Computed values

Within r²SCAN, pyrite-type osmium disulfide (space group Pa$\bar{3}$) is found to have a shear modulus of elasticity of 152 GPa and a Young's modulus E of 366 GPa.

Within r²SCAN, tetragonal KNi$_{10}$Ge$_5$ (space group P4/m) is found to have a shear modulus of elasticity of 38 GPa and a Young's modulus E of 95 GPa.

Within r²SCAN, rhombohedral Ca$_2$Ni$_{17}$ (space group R$\bar{3}$m) is found to have a shear modulus of elasticity of 84 GPa and a Young's modulus E of 214 GPa.

Within r2SCAN+rVV10, SrLu2S4 (space group Pnma) is found to have a shear modulus of elasticity of 40 GPa and a Young's modulus E of 102 GPa.